Simulation summary

gaseous P(NMe2)2, name: bis(dimethylamido)phosphorus; ωB97M-V//ωB97X-D3(BJ); P 3p character of the vertically ionized orbital 67 %; N 2p character of the vertically ionized orbital 23 %; H 1s character of the vertically ionized orbital 5 %; r.m.s. radius of the orbital that loses an electron on vertical ionisation 1.8 Å